{"compound": "HfSe₂/MoTe₂ van der Waals heterostructure", "method": "HSE06 with r2SCAN's spin-orbit shift", "theoretical band gap Eg of MoTe₂ [eV]": 1.37, "theoretical band gap Eg of HfSe₂ [eV]": 1.13}
{"compound": "Pb(100) (Fm-3m) grown on ZnS(110) (F-43m), coincidence cell 2", "method": "r2SCAN+rVV10", "d_min (film–substrate) [Å]": 2.88, "interface dipole (ID) [eV]": -0.887}